* hydrogen-terminated germanium (111) with one Ge-H bond per top-layer atom, etch step (*Ge)SiF3 + HF(g) → *GeH + SiF4(g) (HF breaking the last Si-Ge back bond), supercell cross-section 1.25 nm²: HSE06-D3(BJ)//r²SCAN+rVV10 (remark: its k-points omit Γ, so the gap may be too wide) calculated pre-reaction bandgap of the thin slab with surface states 1.82 eV, highest occupied orbital energy of the initial slab on the absolute vacuum scale -5.27 eV, slab conduction band minimum (CBM) including surface states, relative to vacuum, before reaction -3.45 eV, calculated transition-state bandgap of the thin slab with surface states 1.83 eV, calculated electronic band gap of the thin slab model at the end of the step, including surface states, with any evolved gas removed 1.82 eV, E_HOMO of the reacted slab (E_vac = 0, any gas product removed) -4.87 eV
* amorphous SiO2 with a surface OH density of 4.1 nm⁻², reaction (O)2Si(SiCl3)Cl* + H2O → (O)2Si(SiCl3)(OH)* + HCl (co-reactant's ligand exchange; following O-H* + Si2Cl6 → O-Si(SiCl3)Cl2* + HCl and then O-H* + O-Si(SiCl3)Cl2* → (O)2Si(SiCl3)Cl* + HCl; the grafted Si is bonded to two O of the surface; SiCl3 = trichlorosilyl), slab area 1.45 nm² per cell: HSE06-D3(BJ)//r²SCAN+rVV10 (remark: one patch of a glass that a learned potential made) calculated pre-reaction bandgap of the thin slab with surface states included 6.47 eV, top of the slab's occupied states referenced to vacuum before the step -8.29 eV, lowest unoccupied orbital energy of the unreacted slab on the vacuum scale -1.82 eV, calculated transition-state bandgap of the thin slab with surface states included 5.61 eV, calculated gap between the highest occupied and lowest unoccupied levels of the reacted thin slab (surface states included, any gaseous product removed) 6.30 eV, vacuum-referenced highest occupied level of the reacted slab once any volatile product has desorbed -8.26 eV